Formula; System; Method; Remark; C 1s core-level binding energy (CLBE, from the surface's pre-adsorption vacuum level, aligned to one measured peak) [eV]
amorphous SiO2 with 4.1 OH per nm²; "C atom (in a molecule with no bond to the surface; bonded to H and 2 C; one of 2 alike) of intact adsorbed pyrrole, coverage 0.69 per nm²"; PBEsol ΔSCF on r2SCAN+rVV10 geometries; "its lab check passed, but had no case like this; one small patch, and a learned potential made the glass; the surface is metastable, as it has a lower form"; 290.10